According to PBE+rVV10L, a (11-20)-oriented PdCo surface in P-6m2 (9.3 Å thick) has a density of states within about 0.2 eV of the Fermi level of 1.230 states/eV per atom, a spin polarisation near the Fermi level of -78.25 % and a largest spin moment on one atom of 2.005 μB.

At the LDA level, Mo3W in Cmmm shows a density of states within about 0.2 eV of the Fermi level of 0.613 states/eV per atom and a mean Fermi velocity of 7.171 10⁵ m/s.